DFT results

* tetragonal CuMg4V3O12 (space group I-42d): hybrid DFT (HSE06) computed band gap 2.82 eV
* tetragonal MgCdIn2 (space group P4/mmm): r2SCAN+rVV10 formation energy -0.06 eV per atom
* post-perovskite CaPtO3: DD-RSH-CAM with spin-orbit coupling computed band gap 3.93 eV
* BeF2 (space group Cmc21): r2SCAN+rVV10 formation energy -3.48 eV per atom; vs experimental value: BeF2 (quartz type, P3121): formation enthalpy = -1013.8 kJ/mol (298 K)
* orthorhombic CoTaNb2O5 (space group Amm2): r2SCAN+U density 7.80 g/cm³, energy above competing phases 371 meV/atom, states at Fermi level 0.21 per eV per atom
* HgAl2S4 (space group Fd-3m): hybrid DFT (HSE06) computed least direct gap 2.38 eV, computed band gap with spin-orbit coupling 2.35 eV, density 4.65 g/cm³, energy above competing phases 10 meV/atom; vs experimental value: density = 4.68 g/cm³ (spinel, metastable high-pressure phase, X-ray density)
* orthorhombic RaAg(150) surface (space group Cmcm): DFT (r2SCAN) work function 2.32 eV
* L-SbOF: DFT (r2SCAN) formation energy -1.91 eV per atom
* orthorhombic In18O19 (space group Imm2): r2SCANh computed band gap 1.86 eV
* monoclinic CaBi2Ta2O9(112) surface (space group C2/m): r2SCAN+rVV10 surface energy 1.15 J/m²
* orthorhombic KNa3Mg2Si2S8 (space group P222): r2SCAN+rVV10 volume 20.6 Å³ per atom
* TmCuAsO (space group P4/nmm): DFT (r2SCAN) formation energy -1.95 eV per atom
* Rh2TeO6 (space group P42/mnm): DFT (r2SCAN) density 7.27 g/cm³, energy above competing phases 4 meV/atom, cohesive energy 4.34 eV/atom
* MnRu4Ga2Ge6 (space group I4122): DFT (r2SCAN) shear modulus 79 GPa, Young's modulus 203 GPa
* Ta2CN (space group R3m): DFT (r2SCAN) volume 11.0 Å³ per atom
* (NO)(BF4) (space group Pnma): BSE on r2SCAN linear dichroism of the O K edge 12.95 Mb, depth of the O K edge's first peak under the conduction band by the Bethe-Salpeter equation 7.6 eV